Calculated properties

trigonal LaF₃ (space group P3̄m1, #164); DFT-r2SCAN; E_f: -4.41 eV/atom [measured: LaF3 (P-3c1): formation enthalpy = -1732 kJ/mol]
monoclinic Zr₄PtSi₄ (space group C2/m, #12); DFT-r2SCAN; E_f: -1.03 eV/atom
trigonal NiS (space group P3̄m1, #164), ISPIN = 1; r2SCAN+rVV10; E_f: -0.39 eV/atom [measured: NiS (α): formation enthalpy = -82 kJ/mol]
orthorhombic Cs₅BiH₂ (space group Cmmm, #65); r2SCAN+rVV10; E_f: -0.41 eV/atom
tetragonal La₂Co₂GeSi (space group P4mm, #99); DFT-r2SCAN; E_f: -0.61 eV/atom
rhombohedral KYSe₂ (space group R3̄m, #166); r2SCAN+rVV10; E_f: -2.06 eV/atom
triclinic Ba₂ZnZrS₅ (space group P1̄, #2); DFT-r2SCAN; E_f: -1.90 eV/atom
hexagonal Cu₃Mg₂SbO₆ (space group P6₃/mcm, #193); r2SCAN+U; E_f: -1.79 eV/atom